Simulation summary

We ran DFT-LDA on Y-doped polar orthorhombic ZrO2 (Pca2₁) with Y on 6.25% of cation sites and charge-compensating vacancies on 1.56% of O sites ((111) thin film, +2% epitaxial strain, one Zr30Y2O63 SQS supercell, lowest unconstrained path found for ferroelectric switching of 32 f.u.) (remark: not checked against measurements) and found that its ferroelectric switching barrier is 12.0 meV per formula unit.